Calculated properties

When hexagonal TmCd2 (No. 191) is calculated with r2SCAN meta-GGA, the colour CIELAB (L*) is 76, the colour CIELAB (a*) is 8, the colour CIELAB (b*) is 8 and the colour CIELAB (C*) is 11.